Computed values

Within MN15-L, CaIrO3-type MgGeO3 (+2% biaxial strain in the (100) plane) is found to have a median ħω of optical transitions of 11.81 eV.

super-tetragonal BiFeO3 was studied in MN15-L, where its calculated band gap equals 1.96 eV.

Within TM, B8P6SbAs in Amm2 (-1.2% uniaxial strain along [001]) is found to have an effective mass of electrons of 0.30 m_e.

Within DFT-PBEsol, Ti2Ag3 in I4/mmm (at 15 GPa) is found to have an atomic volume of 15.1 Å^3/atom.

Within DFT-HSE06, MgCdZn4O6 in P3 (+1.5% biaxial strain in the (0001) plane) is found to have a strain perpendicular to the (0001) plane of -1.638 %.

PtNO2F6 in Cmmm (at 6 GPa) was studied in HSE06+D3(BJ), where its largest local spin magnetic moment μ_spin equals 0.562 μB.

Within PET-OMAD-S+D3(BJ) (machine-learned potential), As2SSe2 in C2/m (remark: without LO-TO splitting) is found to have a highest phonon wavenumber at q = 0 (without LO–TO splitting) of 295 cm⁻¹.

Within BEEF-vdW, Sr3Ta2O3S4 in P6_3 is found to have an E_f of -2.24 eV/atom.

Within PET-MAD-S 1.6+D3(BJ) (machine-learned potential), Cs2AgCuBr6 in I4/mmm is found to have an E_f of -1.28 eV/atom.

MnPd2Li in Fm-3m (on the lattice of MnPd2Ga) was studied in DFT-PBEsol, where its calculated band gap equals 0.00 eV.

Within N12, MgNbRuAl in F-43m is found to have a Poisson's ratio (Hill) of 0.318, a polycrystalline longitudinal sound velocity of 6.042 km/s, a transverse wave speed cT in a polycrystalline solid of 3.120 km/s and a θD^el of 418.3 K.

CuPdNi2Al2 in Amm2 was studied in DFT-r2SCAN, where its ρ_calc equals 7.633 g cm⁻³, its mean nearest-neighbour distance equals 2.518 Å, its cell parameter a equals 3.570 Å, its b lattice parameter equals 3.763 Å, its c equals 11.05 Å and its mean Pd-site bond distance (CN = 12) equals 2.590 Å.